Calculated properties

Crystal; Symmetry; System; Theory; Remark; Result
wurtzite AlN; P63mc; Y on Al's site next to interstitial H, charge 0, spin 1/2, about Cs symmetry; r2SCAN on HSE06 geometries; this charge is never the stable one; "net spin on all the Al atoms 0.06 electrons; net spin on all the H atoms 0.51 electrons; net spin on all the N atoms 0.42 electrons; net spin on all the Y atoms 0.02 electrons"
alpha-Al2O3; R-3c; C on O's site next to Zn on Al's site, charge 0, spin 1/2, about C1 symmetry; DD-PBE0 on HSE06 geometries; this charge is never the stable one; "net spin on all the Al atoms 0.07 electrons; net spin on all the C atoms 0.70 electrons; net spin on all the O atoms 0.20 electrons; net spin on all the Zn atoms 0.03 electrons"